Simulation summary

* oxygen diffusion from below toward the W(100) surface, 1.2 O nm⁻², initial state: lowest-energy site 2.15–4.3 Å deep, final state: lowest-energy site ≤ 2.15 Å deep: r²SCAN+rVV10 on rescaled rev-vdW-DF2 geometries (remark: the same calculation in rev-vdW-DF2 missed its lab check) E_a (overall, without ZPE) 0.13 eV
* amorphous mixed oxide of indium, gallium and zinc in the atomic proportions 3:2:1, O atom (bonded to 2 In and 1 Ga; 2.75 Å from the defect) at an O vacancy holding two H (charge 0; as two H on metals; the missing O was bonded to 3 In and 1 Ga; nearest metals In at 2.1 Å, Ga at 2.2 Å, In at 2.4 Å, In at 2.4 Å and Ga at 3.7 Å): r2SCAN meta-GGA (remark: such values missed their lab check; a learned potential made the glass) nuclear quadrupole coupling constant C_Q of ¹⁷O 5.12 MHz, EFG tensor asymmetry 0.77
* reaction MoP* → Mo* + P* on Mo/N-terminated β-Mo2N(001): harmonic transition-state theory on optB88-vdW//rev-vdW-DF2 (remark: the same calculation in rev-vdW-DF2 missed its lab check on barriers) 200 °C forward rate constant, log10(k/s⁻¹) 7.5, 300 °C forward rate constant, log10(k/s⁻¹) 8.4, 400 °C forward rate constant, log10(k/s⁻¹) 9.1, base-10 logarithm of the per-site reverse rate constant in s⁻¹ at 300 °C and unit coverages 8.2
* Mo (molybdenum) (Im-3m), (100) cleavage through a layer of substitutional Ag on Mo sites, 1 Ag per 4 primitive in-plane unit cells (planar density 2.52 × 10¹⁴ cm⁻²), electrically neutral cell, fracture plane between layers initially 1.58 Å apart: RPBE on rescaled r²SCAN geometries (remark: the same calculation in r2SCAN missed its lab check; may be of another magnetic state) relaxed ΔW_sep per Ag atom (bulk-to-surface E_seg, negative if embrittling) -2.83 eV, relative change in relaxed work of separation with respect to the pure crystal -18.9 %
* Ga2O3 in the amorphous phase, Ga atom (neighbours O at 1.89, 1.91, 1.91, 1.96 and 2.05 Å; nearest metal Ga at 2.86 Å; 2.16 Å from the defect) at an O vacancy (charge +2; the missing O was bonded to 4 Ga; nearest metals Ga at 2.1 Å, Ga at 2.2 Å, Ga at 2.3 Å, Ga at 2.5 Å and Ga at 3.4 Å): HSE06 ΔSCF on r²SCAN geometries (remark: not checked against measurements; a learned potential made the glass; without the cell's charged background, about 0.2 eV higher per unit of positive charge) E_B(Ga 2p) − ⟨E_B(Ga 2p, defect-free film)⟩ 0.58 eV
* the reaction Si3H8* → SiH3SiH2SiH2* + H* on Si-terminated IrSi(011) (axes b < a < c) precovered with 7.6 Si per nm², 1.57 nm² cell: harmonic transition-state theory on rev-vdW-DF2 (remark: this method missed its lab check on clean surfaces' barriers) 200 °C forward rate constant, log10(k/s⁻¹) 7.8, 300 °C forward rate constant, log10(k/s⁻¹) 8.6, 400 °C forward rate constant, log10(k/s⁻¹) 9.1, base-10 logarithm of the per-site reverse rate constant in s⁻¹ at 300 °C and unit coverages 0.9, log10 of the reactive uptake coefficient per gas-surface collision at T = 300 °C -3.2
* rutile germanium oxide, vanadium on the Ge site, charge -1, spin 1, about D2h symmetry, nucleus: Ge with 6 O at 1.84 to 1.92 Å, 3.44 Å from the atom with the most spin, mean of 4 alike: DD-PBE0 on HSE06 geometries e²qQ/h of ⁷³Ge 24.5 MHz, Voronoi spin population of the atom 0.003 electrons
* GaN (gallium mononitride), nearest-neighbor As(N)–F(N) pair, charge +1, spin 1/2, about C1 symmetry, nucleus: Ga with 3 N at 1.93 to 1.94 Å and 1 As at 2.31 Å, 3.69 Å from the atom with the most spin: HSE06 hybrid DFT (remark: this charge is never the stable one; the isotropic part lacks core polarization) ⁶⁹Ga isotropic hyperfine coupling 43.8 MHz, b(⁶⁹Ga) (axial hf term, A∥ = a + 2b) 2.96 MHz